Calculated properties

crystal & case & functional & remark & result \\
\hline
bare TiN(100) & reaction [C2H3O2]* + Ru(cymene)(chd) → [C2H3O2]Ru(cymene)* + chd (Ru(cymene)(chd) = (1,3-cyclohexadiene)(p-cymene)ruthenium) at a full inhibitor layer of acetic acid (bound by AcOH → C2H3O2* + ½ H2; 5.6 per nm²), less one molecule per cell,, 1.78 nm² cell, gas at 10 Pa & transition-state theory on r2SCAN+rVV10 & not checked against measurements; a higher saddle may lie on the way; a spectator ligand has slipped on or left its metal; from a constrained structure, not a true saddle; with estimated vibrations & common logarithm of the net per-site reaction rate in s⁻¹ at 150 °C, competition from other reactions ignored -35.5; common logarithm of the net per-site reaction rate in s⁻¹ at 250 °C, competition from other reactions ignored -29.2; common logarithm of the net per-site reaction rate in s⁻¹ at 350 °C, competition from other reactions ignored -24.9 \\
a-HfO2 (6.7 OH/nm²) & reaction O-H* + Y(MeCp)3 → O-Y(MeCp)2* + MeCpH (Y(MeCp)3 = tris(methylcyclopentadienyl)yttrium) at a full inhibitor layer of aniline (bound by aniline + OH* → C6H6N* + H2O; 4.2 per nm²), lateral cell area 1.19 nm², under 10 Pa of gas & transition-state theory on r2SCAN+rVV10 & not checked against measurements; a surface atom is drawn up, over an unknown barrier; from a constrained structure, not a true saddle; one patch of a glass that a learned potential made; the final products' energy is unknown; with estimated vibrations & common logarithm of the net per-site reaction rate in s⁻¹ at 150 °C, competition from other reactions ignored -32.7; common logarithm of the net per-site reaction rate in s⁻¹ at 250 °C, competition from other reactions ignored -27.1; common logarithm of the net per-site reaction rate in s⁻¹ at 350 °C, competition from other reactions ignored -23.2 \\
amorphous SiO2 with 4.1 OH per nm² & reaction [C4H12NSi]* + Ru(cymene)(chd) → [C4H12NSi]Ru(cymene)* + chd (Ru(cymene)(chd) = (1,3-cyclohexadiene)(p-cymene)ruthenium) at a full inhibitor layer of bis(dimethylamino)dimethylsilane (bound by SiMe2(NMe2)2 + H* → SiC4H12N* + C2H7N; 2.1 per nm²), 1.45 nm² cell, gas at 10 Pa & transition-state theory on rev-vdW-DF2//r2SCAN+rVV10 & not checked against measurements; a spectator ligand has slipped on or left its metal; no saddle was found; one patch of a glass that a learned potential made; the products lie above the transition state; the slab has a lower form; with estimated vibrations & common logarithm of the net per-site reaction rate in s⁻¹ at 150 °C, competition from other reactions ignored -28.4; common logarithm of the net per-site reaction rate in s⁻¹ at 250 °C, competition from other reactions ignored -22.7; common logarithm of the net per-site reaction rate in s⁻¹ at 350 °C, competition from other reactions ignored -18.8 \\
W (110), bare & reaction Si2Cl6 → Si(SiCl3)Cl2* + Cl* at a full inhibitor layer of butanethiol (bound by BuSH → C4H9S* + ½ H2; 6.1 per nm²), less one molecule per cell,, lateral cell area 1.48 nm², under 10 Pa of gas & transition-state theory on optB88-vdW//r2SCAN+rVV10 & not checked against measurements; from a constrained structure, not a true saddle; other bonds change too; the product can fall back, so it assumes a further step that takes 1 s; the reference layer relaxed to a lower form; the top may be a constrained point on the way into the layer; with estimated vibrations & common logarithm of the net per-site reaction rate in s⁻¹ at 250 °C, competition from other reactions ignored -13.3; common logarithm of the net per-site reaction rate in s⁻¹ at 400 °C, competition from other reactions ignored -13.6; common logarithm of the net per-site reaction rate in s⁻¹ at 550 °C, competition from other reactions ignored -13.7 \\
w-CoO(0001) with a bridging OH density of 5.7 × 10¹⁴ cm⁻² (Co native oxide model) & reaction O-H* + Hf(NMe2)4 → O-Hf(NMe2)3* + HNMe2 (Hf(NMe2)4 = tetrakis(dimethylamido)hafnium) at a full inhibitor layer of ethanol (bound by EtOH + OH* → C2H5O* + H2O; 5.7 per nm²), less one molecule per cell,, lateral cell area 1.40 nm², under 10 Pa of gas & transition-state theory on HSE06-D3(BJ)//r2SCAN+rVV10 & not checked against measurements; with estimated vibrations & common logarithm of the net per-site reaction rate in s⁻¹ at 150 °C, competition from other reactions ignored -18.2; common logarithm of the net per-site reaction rate in s⁻¹ at 250 °C, competition from other reactions ignored -15.7; common logarithm of the net per-site reaction rate in s⁻¹ at 350 °C, competition from other reactions ignored -14.1 \\
Cu (111), bare & reaction Ru(EtCp)2 → Ru(EtCp)* + EtCp* (Ru(EtCp)2 = bis(ethylcyclopentadienyl)ruthenium) at a full inhibitor layer of 1,3-diisopropylimidazol-2-ylidene (bound by IiPr → IiPr*; 1.3 per nm²), lateral cell area 1.48 nm², under 10 Pa of gas & transition-state theory on rev-vdW-DF2//r2SCAN+rVV10 & not checked against measurements; the product can fall back, so it assumes a further step that takes 1 s; with estimated vibrations & common logarithm of the net per-site reaction rate in s⁻¹ at 150 °C, competition from other reactions ignored -36.7; common logarithm of the net per-site reaction rate in s⁻¹ at 250 °C, competition from other reactions ignored -32.1; common logarithm of the net per-site reaction rate in s⁻¹ at 350 °C, competition from other reactions ignored -29.0 \\
Mo (110), bare & reaction InCp → In* + C5H5* (InCp = (cyclopentadienyl)indium) at a full inhibitor layer of aniline (bound by aniline → C6H6N* + ½ H2; 2.6 per nm²), less one molecule per cell,, lateral cell area 1.54 nm², under 10 Pa of gas & transition-state theory on optB88-vdW//r2SCAN+rVV10 & not checked against measurements; the product can fall back, so it assumes a further step that takes 1 s; with estimated vibrations & common logarithm of the net per-site reaction rate in s⁻¹ at 150 °C, competition from other reactions ignored -2.3; common logarithm of the net per-site reaction rate in s⁻¹ at 250 °C, competition from other reactions ignored -1.9; common logarithm of the net per-site reaction rate in s⁻¹ at 350 °C, competition from other reactions ignored -1.7 \\
Pt (111), bare & reaction Ru(EtCp)(dmpd) → C14H19Ru* + H* (by C-H scission; Ru(EtCp)(dmpd) = (2,4-dimethylpentadienyl)(ethylcyclopentadienyl)ruthenium), lateral cell area 1.07 nm², under 10 Pa of gas & transition-state theory on optB88-vdW//r2SCAN+rVV10 & r2SCAN+rVV10 missed its lab check on sticking probabilities; a higher saddle may lie on the way; assumes that the H is carried off; crowded by its periodic images; its electronic state is in doubt; the adsorbed molecule has a nearly broken bond & common logarithm of the net per-site reaction rate in s⁻¹ at 150 °C, competition from other reactions ignored 3.7; common logarithm of the net per-site reaction rate in s⁻¹ at 250 °C, competition from other reactions ignored 4.1; common logarithm of the net per-site reaction rate in s⁻¹ at 350 °C, competition from other reactions ignored 4.1; common logarithm of the net per-site reaction rate in s⁻¹ at 450 °C, competition from other reactions ignored 4.1 \\
Ru (0001), bare & reaction [C7H5O2]* + Ru(EtCp)2 → EtCp* + [C7H5O2]Ru(EtCp)* (Ru(EtCp)2 = bis(ethylcyclopentadienyl)ruthenium) at a full inhibitor layer of benzoic acid (bound by PhCOOH → C7H5O2* + ½ H2; 1.9 per nm²), lateral cell area 1.57 nm², under 10 Pa of gas & transition-state theory on rev-vdW-DF2//r2SCAN+rVV10 & not checked against measurements; from a constrained structure, not a true saddle; its electronic state is in doubt; the final products' energy is unknown; with estimated vibrations & common logarithm of the net per-site reaction rate in s⁻¹ at 150 °C, competition from other reactions ignored -43.2; common logarithm of the net per-site reaction rate in s⁻¹ at 250 °C, competition from other reactions ignored -35.3; common logarithm of the net per-site reaction rate in s⁻¹ at 350 °C, competition from other reactions ignored -29.8 \\
hydroxylated h-La2O3(0001) with 10.0 OH nm⁻² & reaction [C4H9S]* + Ru(tmm)(CO)3 → [C4H9S]Ru(tmm)(CO)2* + CO (Ru(tmm)(CO)3 = tricarbonyl(trimethylenemethane)ruthenium) at a full inhibitor layer of butanethiol (bound by BuSH + OH* → C4H9S* + H2O; 5.8 per nm²), lateral cell area 1.20 nm², under 10 Pa of gas & transition-state theory on optB88-vdW//r2SCAN+rVV10 & not checked against measurements; from a constrained structure, not a true saddle; the final products' energy is unknown; the slab has a lower form; the surface has many forms, and lower ones may exist; with estimated vibrations & common logarithm of the net per-site reaction rate in s⁻¹ at 150 °C, competition from other reactions ignored -71.5; common logarithm of the net per-site reaction rate in s⁻¹ at 250 °C, competition from other reactions ignored -58.1; common logarithm of the net per-site reaction rate in s⁻¹ at 350 °C, competition from other reactions ignored -49.0 \\
amorphous Si3N4 with surface densities of 4.3 NH2 and 4.3 NH per nm² & reaction N-H* + Ru(EtCp)2 → N-Ru(EtCp)* + EtCpH (Ru(EtCp)2 = bis(ethylcyclopentadienyl)ruthenium) at a full inhibitor layer of 1,2-ethanedithiol (bound by ethanedithiol + NH2* → C2H5S2* + NH3; 3.4 per nm²), lateral cell area 1.16 nm², under 10 Pa of gas & transition-state theory on optB88-vdW//r2SCAN+rVV10 & not checked against measurements; an unconfirmed saddle; crowded by its periodic images; its edge-sharing tetrahedra may be unusually reactive; one patch of a glass that a learned potential made; the reference layer relaxed to a lower form; the separated products may be too high; the slab has a lower form; with estimated vibrations & common logarithm of the net per-site reaction rate in s⁻¹ at 150 °C, competition from other reactions ignored -27.2; common logarithm of the net per-site reaction rate in s⁻¹ at 250 °C, competition from other reactions ignored -22.3; common logarithm of the net per-site reaction rate in s⁻¹ at 350 °C, competition from other reactions ignored -18.9 \\
amorphous WO3 with 4.1 OH per nm² (a model of tungsten's native oxide), carrying the product of O-H* + Mo(NtBu)2(NMe2)2 → O-Mo(NtBu)2(NMe2)* + HNMe2 & reaction Mo(NtBu)2(NMe2)* + H2 → MoH(NtBu)2* + HNMe2, lateral cell area 1.46 nm², under 10 Pa of gas & transition-state theory on HSE06-D3(BJ)//r2SCAN+rVV10 & not checked against measurements; one patch of a glass that a learned potential made; the precursor's own reaction is doubtful & common logarithm of the net per-site reaction rate in s⁻¹ at 150 °C, competition from other reactions ignored -11.7; common logarithm of the net per-site reaction rate in s⁻¹ at 250 °C, competition from other reactions ignored -9.0; common logarithm of the net per-site reaction rate in s⁻¹ at 350 °C, competition from other reactions ignored -7.1; common logarithm of the net per-site reaction rate in s⁻¹ at 450 °C, competition from other reactions ignored -5.7 \\